Calculated properties

KCaBrI$_2$ (P2$_1$/m); PET-OMAD-S+D3(BJ) (machine-learned potential) (remark: doubtful: it relaxed to a cell whose proportions differ from the given one's by over 8%); mean atomic volume: 35.8 Å^3/atom
Hf$_5$Zn (P4/mmm), point defect V$_{Hf}^{×}$ (site 2 of 3), Zn-rich limit, 24-atom supercell; PBEsol; E$_{form}$: 2.14 eV
strontium selenite (Pnma), point defect Sb$_{Se}$, x_Sb = 12.5%; sX-LDA; calculated maximum bandgap in the neighbourhood of the Fermi energy: 2.383 eV; calculated HOMO-LUMO energy gap ΔE$_{HL}$: 1.350 eV; total magnetization of the cell: 1 Bohr magnetons; maximum local spin moment: 0.334 Bohr magnetons
Rb$_2$K$_2$BeAs$_2$ (R$\bar{3}$m); HSE06; mean atomic volume: 36.9 Å^3/atom
SnCoGe (F$\bar{4}$3m); HSE06; electronic density of states near the Fermi level (within about 0.4 eV): 0.398 states/eV per atom
Li$_2$CaMgCl$_6$ (R3), point defect Sb$_{Mg}$, sublattice concentration 1/4; r²SCAN+D3(BJ)-ATM; calculated maximum bandgap in the neighbourhood of the Fermi energy: 2.129 eV; calculated HOMO-LUMO energy gap ΔE$_{HL}$: 1.562 eV
Li$_2$OsCl$_6$ (R$\bar{3}$), point defect Ta$_{Os}$, sublattice concentration 1/4; PET-OMat-S (machine-learned potential) (remark: doubtful: it includes the strain energy of another functional's geometry); substitution energy: -4.76 eV
Rh$_3$Pt (I4/mmm), (100) surface, 9.5 Å thin film; HSE06; calculated bandgap: 0.00 eV
Fe$_4$Co$_8$Si$_3$Ge (Pm$\bar{3}$m); MS2; electronic density of states near the Fermi level (within about 0.4 eV): 0.640 states/eV per atom; spin polarization P close to the Fermi level: -48.88 %; maximum local spin moment: 2.933 Bohr magnetons
LuS2 (C2/m); PBEsol; elastic-constant Debye temperature T$_D$: 285.6 K
La$_2$GaAl$_2$Ge (P$\bar{6}$m2); PET-OMAD-S (machine-learned potential) (remark: without LO-TO splitting); maximum zone-center phonon frequency (no LO-TO splitting): 332 1/cm
Co2Ru4Ni6Cu3 (C2/m); r2SCAN (remark: doubtful: it includes the strain energy of another functional's geometry); formation enthalpy: 0.11 eV/atom
CuBiO$_2$ (C2/m), (010) surface, 7.2 Å thin film; HSE06; calculated bandgap: 2.60 eV
Sb$_4$Te$_3$ (R$\bar{3}$m), (11$\bar{2}$0) surface, 8.6 Å thin film; HSE06; calculated bandgap: 0.23 eV
ScNi$_2$Al$_3$ (P6$_3$/mmc), point defect Zn$_{Ni}$, sublattice concentration 1/16; AM05 (remark: doubtful: it includes the strain energy of another functional's geometry); substitution energy: 1.19 eV
Y₂MnNiO₆ (C2/m, no. 12), neutral Mn-on-Y antisite defect, 40-atom cell; r²SCAN+rVV10; total magnetization of the cell: 24 Bohr magnetons; maximum local spin moment: 3.473 Bohr magnetons